Simulation summary

According to collision-limit rate theory on r2SCAN-D4//ωB97X-D3(BJ), the gas-phase ligand-exchange reaction ZrH3Cl + BH3 → ZrH4 + BH2Cl (remark: not checked against measurements; no saddle was found, and the real rate may be far lower; the pair may be trapped as a complex) has a log10 k∞ at 100 °C (upper limit, k∞ in cm³ molecule⁻¹ s⁻¹) of -27.3, a log10 k∞ at 200 °C (upper limit, k∞ in cm³ molecule⁻¹ s⁻¹) of -23.5, a log10 k∞ at 300 °C (upper limit, k∞ in cm³ molecule⁻¹ s⁻¹) of -21.0 and a log10 k∞ at 400 °C (upper limit, k∞ in cm³ molecule⁻¹ s⁻¹) of -19.3.

At the PBEsol ΔSCF on r2SCAN+rVV10 geometries level, an O atom (bonded to C, and to Al of the surface) of intact adsorbed acetic acid on hydroxylated (0001) surface of α-Al2O3 with OH coverages of 5.1 nm⁻² (terminal) and 5.1 nm⁻² (bridging) (surface concentration Γ = 0.73 nm⁻²) (remark: a bond of the surface opens) shows an O 1s core-level binding energy (CLBE, from the surface's pre-adsorption vacuum level, aligned to one measured peak) of 539.25 eV and an oxygen 1s core-electron binding energy shift (ΔCEBE) from the same level in the substrate of 2.74 eV.

At the HSE06 on r2SCAN geometries level, an O atom (bonded to 2 In and 1 Zn; 3.03 Å from the defect) at an O vacancy (charge +2; the missing O was bonded to 2 In, 1 Ga and 1 Zn; nearest metals In at 2.3 Å, In at 2.5 Å, Ga at 2.5 Å, Zn at 2.5 Å and In at 3.3 Å) in amorphous oxide with a metal composition of In:Ga:Zn = 1:2:1 (remark: such values missed their lab check; a learned potential made the glass) shows a ¹⁷O quadrupolar coupling constant C_Q of 5.42 MHz.

At the r2SCAN+rVV10 level, one adsorbed N atom on an Au(100) substrate shows a nearest-neighbour distance to Au at the saddle point for the most facile hop of 2.01 Å, a zTS − z_top(clean) for the lowest-barrier hop of 1.09 Å, a Bader charge at the transition state of the lowest-barrier hop of -0.59 e and a magnitude of the adatom's Hirshfeld magnetic moment (spin only) at the easiest hop's transition state of 0.78 Bohr magnetons.

According to PBEsol on r2SCAN geometries, a Bi dopant on an Al site in nickel monoaluminide in No. 221 (remark: not checked against measurements) has a solution energy of Bi relative to bulk Bi and bulk Al of 3.33 eV.

According to HSE06-D3(BJ)//r2SCAN+rVV10, the ligand transfer F* + SiCl4 → Cl* + SiFCl3, which hands Cl to a top In atom (originally bonded to 6 F) on InF3 (01-12) (surface unit cell of 1.17 nm²) (remark: not checked against measurements) has a ΔE of the deepest bound state found vs. the separated reactants of -1.31 eV and a ΔEr from the lowest-energy bound state found to the separated products of 0.44 eV.

At the r2SCAN+rVV10 level, the etch step (*O)2Si(OH)2 + H2O(g) + H2O(g) → (*O)Si(OH)3 + *OH + H2O(g) (H2O breaking the Si-O back bond, with a second H2O as the proton's relay; once the site has reacted with 1 H2O) on α-cristobalite SiO2(101) at 4.9 NH2/nm² (1.63 nm² supercell) (remark: this method missed its lab check on barriers; a higher saddle may lie on the way; a lower path may exist; the surface is metastable, as it has a lower form) shows an activation energy Ea with respect to the adsorbed reactant state of 1.01 eV, a transition state energy ETS referenced to the free reactants of -0.21 eV and an Ea,rev (from adsorbed products) of 0.50 eV.

At the PBEsol on HSE06 geometries level, Sr on Hf's site next to W on Hf's site in monoclinic HfO2 in P21/c (charge -2, spin 1, about C1 symmetry, nucleus: W with 7 O at 1.95 to 2.24 Å, part of the defect and with the most spin) shows a ∫(ρ↑ − ρ↓) dV over the atom's Voronoi cell of 1.333 electrons.

At the DFT-r2SCAN level, a vacancy–N defect pair (V_P–N_P) in zinc-blende indium monophosphide in No. 216 (charge -1, C1 symmetry, local vibrational mode: the 2nd highest of 3) shows a proportion of the vibrational mode's kinetic energy localised on the nitrogen of the defect of 0.94 and an angle between ⟨110⟩ and the displacement of the defect N atom of 11 deg.

According to DFT-r2SCAN, a Ga atom (neighbours O at 1.83, 1.83 and 1.94 Å; H at 1.60 Å; nearest metal Zn at 2.80 Å; 1.6 Å from the defect) at an O vacancy holding one H (charge +1; as H on metal; the missing O was bonded to 2 Ga and 2 Zn; nearest metals Ga at 2.2 Å, Zn at 2.4 Å, Ga at 2.4 Å, Zn at 2.6 Å and Ga at 3.5 Å) in amorphous Ga-Zn oxide (Ga:Zn = 2:1) (remark: such values missed their lab check; a learned potential made the glass) has a gallium-71 quadrupolar coupling C_Q of 25.7 MHz and an EFG asymmetry parameter η of 0.43.

According to r2SCAN on r2SCAN+rVV10 geometries, the reaction Al-O + HBr → Al-Br + H-O of one molecule with one Al-O bond in Al3O3N with an amorphous structure (a single 1.84 Å bond taken as typical, Al under attack has 4 Al–O and 1 Al–N bonds, leaving O bridges 3 Al with angles of 95° and 122° to the attacked bond) (remark: not checked against measurements; a learned potential made the glass; other bonds change too; the search is unsure in glasses with a metal) has a reactant complex energy with respect to the isolated molecule and the empty glass of 4.29 eV.

According to ωB97M-V/C-PCM//B3LYP-D4, the cleavage of the Si-N bond in Si(NH2)2(OH)-NHSiH3 (a Si3N4 model cluster) by aqueous F⁻ (no additional explicit waters, 1 M etchant, associative pathway) (remark: this method missed its lab check; with so few waters the barrier may be far off; ωB97M-V's Si-N barriers are far below those from measured etch rates) has a Δ‡G at 25 °C (greatest increase from the reactants or any preceding local minimum) of 71.2 kJ/mol and a log10 of the per-bond transition state theory rate in s⁻¹ at 25 °C in 1 M etchant of 0.3.